[harmonic transition-state theory on rev-vdW-DF2] surface reaction CH₂C(O)CC(CH)O_ads → CH₂C(O)CC(C)O_ads + H_ads on single-crystal Mo(110) (remark: this method missed its lab check on barriers): lg(k_fwd/s⁻¹) at 200 °C = 5.1, lg(k_fwd/s⁻¹) at 300 °C = 6.4, lg(k_fwd/s⁻¹) at 400 °C = 7.3, log10 kb (s⁻¹ per site, unit coverages) at 300 °C = 2.7
[harmonic transition-state theory on rev-vdW-DF2] surface reaction SiF₂_ads → SiF_ads + F_ads on single-crystal Ir(211) (remark: this method missed its lab check on barriers): lg(k_fwd/s⁻¹) at 200 °C = 3.9, lg(k_fwd/s⁻¹) at 300 °C = 5.4, lg(k_fwd/s⁻¹) at 400 °C = 6.5, log10 kb (s⁻¹ per site, unit coverages) at 300 °C = 6.1, log10 of the reactive sticking probability at 300 °C = 0.0
[harmonic transition-state theory on rev-vdW-DF2] reaction Ru(PhEt)(chd)* + O* → Ru(cyclo[C(CHCH3)CHCHCHCHCH])(chd)* + OH* on Ru(10-11), PhEt: ethylbenzene, chd: 1,3-cyclohexadiene (remark: this method missed its lab check on barriers): base-10 logarithm of the per-site forward rate constant in s⁻¹ at 200 °C and unit coverages = -2.8, base-10 logarithm of the per-site forward rate constant in s⁻¹ at 300 °C and unit coverages = 0.0, base-10 logarithm of the per-site forward rate constant in s⁻¹ at 400 °C and unit coverages = 2.0, log10 kb (s⁻¹ per site, unit coverages) at 300 °C = -25.4
[harmonic transition-state theory on optB88-vdW//rev-vdW-DF2] the reaction SiF* → F* + Si* on Rh(211) (remark: the same calculation in rev-vdW-DF2 missed its lab check on barriers): lg(k_fwd/s⁻¹) at 200 °C = -5.2, lg(k_fwd/s⁻¹) at 300 °C = -2.0, lg(k_fwd/s⁻¹) at 400 °C = 0.3, log10 kb (s⁻¹ per site, unit coverages) at 300 °C = 6.6
[harmonic transition-state theory on optB88-vdW//rev-vdW-DF2] the reaction AlCpI2* → AlI2* + (Cp)* on Al/Sc-terminated Al3Sc(111) (remark: the same calculation in rev-vdW-DF2 missed its lab check on barriers): lg(k_fwd/s⁻¹) at 200 °C = 10.1, lg(k_fwd/s⁻¹) at 300 °C = 10.5, lg(k_fwd/s⁻¹) at 400 °C = 10.9, log10 kb (s⁻¹ per site, unit coverages) at 300 °C = 7.2, log10 of the reactive sticking probability at 300 °C = 0.0
[harmonic transition-state theory on optB88-vdW//rev-vdW-DF2] elementary step MoO₂I₂* → MoO₂I* + I* on Si-terminated MoSi₂(101̄1) (hexagonal phase) (remark: the same calculation in rev-vdW-DF2 missed its lab check on barriers; it probably has a faster way to split): lg(k_fwd/s⁻¹) at 200 °C = 11.8, lg(k_fwd/s⁻¹) at 300 °C = 11.9, lg(k_fwd/s⁻¹) at 400 °C = 12.0, log10 of the reactive sticking probability at 300 °C = 0.0
[harmonic transition-state theory on r2SCAN+rVV10//rev-vdW-DF2] reaction ring-C6* → chain-C6* on Si-terminated C54-TiSi2(111), chain-C6: a chain of bare carbon atoms, ring-C6: a ring of bare carbon atoms (remark: the same calculation in rev-vdW-DF2 missed its lab check on barriers; the surface itself rearranges): lg(k_fwd/s⁻¹) at 200 °C = 2.0, lg(k_fwd/s⁻¹) at 300 °C = 4.1, lg(k_fwd/s⁻¹) at 400 °C = 5.5, log10 kb(300 °C) in s⁻¹, backward reaction = -4.8
[harmonic transition-state theory on r2SCAN+rVV10//rev-vdW-DF2] reaction Al(CH₃)₂F* → Al(CH₃)F* + CH₃* on Al-terminated γ-TiAl(110) (remark: the same calculation in rev-vdW-DF2 missed its lab check on barriers; the slab's lower magnetic state isn't used): lg(k_fwd/s⁻¹) at 200 °C = 11.7, lg(k_fwd/s⁻¹) at 300 °C = 11.9, lg(k_fwd/s⁻¹) at 400 °C = 12.1, log10 kb (s⁻¹ per site, unit coverages) at 300 °C = 11.5, log10 of the reactive sticking probability at 300 °C = 0.0
[harmonic transition-state theory on rev-vdW-DF2] the reaction Ta(HCl)(NH2)Cl3* → Ta(NH2)Cl3* + HCl* on N-terminated ε-TaN(10-11) (remark: this method missed its lab check on barriers; freeing the products takes more than this barrier; no saddle, and the path may rise further; a reactant or product has no intact minimum): lg(k_fwd/s⁻¹) at 200 °C = 12.3, lg(k_fwd/s⁻¹) at 300 °C = 12.3, lg(k_fwd/s⁻¹) at 400 °C = 12.3